DFT results

HSE06 hybrid DFT gives the point defect Cr(i) in sinoite (Si2ON2) (Δμ_i = 0 for all elements, relative to the elemental phases) (remark: a lower state may be missing; a hybrid suits this metal reservoir poorly; not checked against measurements) a formation energy with Fermi level in mid gap of 2.18 eV, a most stable charge with Fermi level in mid gap of 1 e, a formation energy with Fermi level at valence band top (charge +2) of -3.26 eV, a formation energy with Fermi level at valence band top (charge +1) of -1.12 eV, a formation energy with Fermi level at valence band top (charge -1) of 9.21 eV and a formation energy with Fermi level at valence band top (charge -3) of 21.60 eV.
rev-vdW-DF2 with HSE06 band edges gives a Mn atom occupying a C lattice site in zinc-blende SiC (each chemical potential set to the energy per atom of the pure element) (remark: not checked against measurements) a formation energy with Fermi level in mid gap of 4.64 eV and a most stable charge with Fermi level in mid gap of 2 e.
HSE06 hybrid DFT predicts that interstitial Al in 1T-HfS2 in P-3m1 (with the pure elements as reservoirs) (remark: a lower state may be missing; not checked against measurements) has a formation energy with Fermi level in mid gap of -1.35 eV, a most stable charge with Fermi level in mid gap of 3 e and a formation energy with Fermi level at valence band top (charge +3) of -4.10 eV.
rev-vdW-DF2 with HSE06 band edges gives interstitial F in zinc-blende InAs in F-43m (with the pure elements as reservoirs) (remark: a lower state may be missing; not checked against measurements) a formation energy with Fermi level in mid gap of -2.30 eV and a most stable charge with Fermi level in mid gap of -1 e.